Task: estimate the PBE0-D3(BJ)/SMD//B3LYP-D4 with no outer waters result for the 2H⁺/2e⁻ reduction of [Pd(OH)$_5$(H$_2$O)]⁻ to [Pd(OH)$_3$(H$_2$O)]⁻ and 2 H$_2$O in water (remark: the same calculation in ωB97M-V/SMD missed its lab check; the method's mean absolute error on like measurements is 0.38 V).
Answer: standard electrode potential vs SHE 1.43 V

Task: estimate the ωB97M-V/C-PCM//B3LYP-D4 with no outer waters and a literature proton hydration energy result for the aqueous half-reaction [IrCl3(H2O)3]⁺ + e⁻ ⇌ [IrCl3(H2O)3] (remark: the same calculation in ωB97M-V/SMD missed its lab check).
Answer: standard electrode potential vs SHE 2.51 V

Q: What does ωB97M-V/SMD//B3LYP-D4 with 12 explicit outer waters give for the aqueous half-reaction [Co(C2H3N3)(H2O)5]³⁺ + e⁻ ⇌ [Co(C2H3N3)(H2O)5]²⁺ (ligand, in any protonation state: 1,2,4-triazole) (remark: the method's mean absolute error on like measurements is 0.19 V)?
A: The standard electrode potential vs SHE is 1.64 V.

Q: What does PBE0-D3(BJ)/SMD//B3LYP-D4 with no outer waters give for the proton-coupled electron transfer [VOCl$_2$(H$_2$O)$_3$]⁺ + e⁻ + H⁺ → [VCl$_2$(OH)(H$_2$O)$_3$]⁺ in water (remark: the same calculation in ωB97M-V/SMD missed its lab check; the method's mean absolute error on like measurements is 0.38 V)?
A: The standard electrode potential vs SHE is 1.06 V.

Task: estimate the r2SCAN-D4/SMD//B3LYP-D4 with 12 explicit outer waters result for the aqueous half-reaction [Fe(CN)4(H2O)2]⁻ + e⁻ ⇌ [Fe(CN)4(H2O)2]²⁻ (ligand, in any protonation state: cyanide) (remark: the method's mean absolute error on like measurements is 0.30 V; a species may have a lower form).
Answer: standard electrode potential vs SHE 0.47 V

Q: What does r2SCAN-D4/SMD//B3LYP-D4 with 12 explicit outer waters give for the aqueous half-reaction [MoOCl(OH)2(H2O)2] + e⁻ ⇌ [MoCl(OH)4(H2O)]⁻ (remark: the method's mean absolute error on like measurements is 0.30 V)?
A: The standard electrode potential vs SHE is -0.62 V.

Task: estimate the PBE0-D3(BJ)/SMD//B3LYP-D4 with no outer waters and a literature proton hydration energy result for the aqueous half-reaction [Co(H2O)6]³⁺ + e⁻ ⇌ [Co(H2O)6]²⁺ (remark: the same calculation in ωB97M-V/SMD missed its lab check; the method's mean absolute error on like measurements is 0.38 V).
Answer: standard electrode potential vs SHE 2.93 V

Task: estimate the r2SCAN-D4/SMD//B3LYP-D4 with 12 explicit outer waters result for the 2-electron reduction of [Sn(OH)$_3$(H$_2$O)$_3$]⁺ to [Sn(OH)$_3$]⁻ and 3 H$_2$O in aqueous solution (remark: the method's mean absolute error on like measurements is 0.30 V; a structure keeps a stray imaginary mode).
Answer: standard electrode potential vs SHE -0.23 V

Task: estimate the ωB97M-V/SMD//B3LYP-D4 with no outer waters and a literature proton hydration energy result for the aqueous half-reaction [Cu(SO4)(H2O)5] + e⁻ ⇌ [Cu(SO4)(H2O)3]⁻ + 2 H2O (ligand, in any protonation state: sulfate) (remark: this method missed its lab check; the method's mean absolute error on like measurements is 0.49 V).
Answer: standard electrode potential vs SHE 0.44 V

Task: estimate the r2SCAN-D4/SMD//B3LYP-D4 with 12 explicit outer waters result for the proton-coupled electron transfer [MoO$_2$(OH)(H$_2$O)$_3$]⁺ + e⁻ + H⁺ → [MoO(OH)$_2$(H$_2$O)$_3$]⁺ in water (remark: the method's mean absolute error on like measurements is 0.30 V).
Answer: standard electrode potential vs SHE -0.16 V

Q: What does r2SCAN-D4/SMD//B3LYP-D4 with no outer waters give for the aqueous half-reaction [RuOF4(H2O)] + 2 H⁺ + 2 e⁻ ⇌ [RuF4(H2O)2] (remark: the same calculation in ωB97M-V/SMD missed its lab check; the method's mean absolute error on like measurements is 0.26 V)?
A: The standard electrode potential vs SHE is 1.34 V.

Q: What does r2SCAN-D4/SMD//B3LYP-D4 with no outer waters and a literature proton hydration energy give for the aqueous half-reaction [MnF(H2O)5]²⁺ + e⁻ ⇌ [MnF(H2O)5]⁺ (remark: the same calculation in ωB97M-V/SMD missed its lab check; the method's mean absolute error on like measurements is 0.26 V)?
A: The standard electrode potential vs SHE is 1.00 V.